Computed values

| crystal | space group | functional | bulk modulus [GPa] |
|---|---|---|---|
| Ac5Pd2O12 | C2/m | r2SCAN | 123 |